Simulation summary

r2SCAN+rVV10 run on Li2Pb2WO6 [P-3] finished: hole effective mass in the ab plane = 1.1 m0, hole mass parallel to the c-axis = 1.6 m0
r2SCAN+U run on PbZnMnF6 [P-31c] finished: onset of opposite-spin states below the top of the valence band = 1.32 eV, fully spin-polarised energy range at the bottom of the conduction band = 0.21 eV
r2SCAN+rVV10 run on Nb3VTe6 (niobium vanadium telluride) [P6_322, hexagonal] finished: formation energy = -0.60 eV/atom
r2SCAN+U run on MnCrSbF6 [C2/c, monoclinic] finished: total magnetic moment per atom = 0.00 μ_B/atom